CoCp(CO)2 adsorbed on bare MgO(100), non-dissociative adsorption, θ = 0.71 nm⁻² by r2SCAN+rVV10 -> shortest O_ads–Mg_surf bond distance 2.46 Å